Simulation summary

Calculations on an ultrathin sheet of Bi1 Sb1 Te3 (No. 10) (number of layers: 2) with PBE+D3(BJ) yield an ionization potential of 4.78 eV.

With SevenNet-0 (machine-learned potential), we obtain for a neutral oxygen vacancy (V_O) in anatase hafnium oxide (supercell of 30 atoms, under oxygen-rich conditions) a defect formation energy of 7.10 eV.